Simulation summary

optB88-vdW//rev-vdW-DF2 predicts that SiHF3(ads) → SiF3(ads) + H(ads) on the Mo(111) surface (remark: the same calculation in rev-vdW-DF2 missed its lab check; it probably has a faster way to split; no saddle was found on the path) has a proposed-path barrier height above the adsorbed initial state of 0.07 eV and a top of the proposed energy profile, with the gas-phase reactant as the zero of energy of -0.32 eV.

optB88-vdW//rev-vdW-DF2 gives O2* → 2 O* on EtCp-precovered Ru(0001) (1.9 EtCp/nm²) (1.59 nm² surface supercell) (remark: the same calculation in rev-vdW-DF2 missed its lab check on clean surfaces' barriers; an adsorbed state may be short-lived; no saddle, as the path falls straight to the products; the top lies below the separated reactants or products) a proposed-path barrier height above the adsorbed initial state of -0.05 eV.

r2SCAN+rVV10//rev-vdW-DF2 predicts that Zn(C2H5)F(ads) → Zn(C2H5)(ads) + F(ads) on the Ir(111) surface (remark: the same calculation in rev-vdW-DF2 missed its lab check; no saddle was found on the path; the top lies below the separated reactants or products) has a proposed-path barrier height above the adsorbed initial state of 0.21 eV and a top of the proposed energy profile, with the gas-phase reactant as the zero of energy of -1.55 eV.

r2SCAN+rVV10//rev-vdW-DF2 predicts that the elementary step SiIOH* + * → OH* + SiI* on tetragonal MoSi2(112) with Si termination (remark: the same calculation in rev-vdW-DF2 missed its lab check; no saddle, as the path falls straight to the products; further bonds break past the saddle) has a proposed-path barrier height above the adsorbed initial state of 0.21 eV.

r2SCAN+rVV10//rev-vdW-DF2 predicts that the reaction Ni(tmeda)Cl* → Ni(tmeda)* + Cl* on Al/Ni-terminated NiAl(110) (tmeda: tetramethylethylenediamine) (remark: the same calculation in rev-vdW-DF2 missed its lab check; no saddle, as the path falls straight to the products) has a proposed-path barrier height above the adsorbed initial state of 0.16 eV.

r2SCAN+rVV10//rev-vdW-DF2 predicts that dissociation of adsorbed WOF3 into WOF2* and F* on Si-terminated t-WSi2(112) (tetragonal) (remark: the same calculation in rev-vdW-DF2 missed its lab check; no saddle, as the path falls straight to the products; the top lies below the separated reactants or products) has a proposed-path barrier height above the adsorbed initial state of -0.10 eV.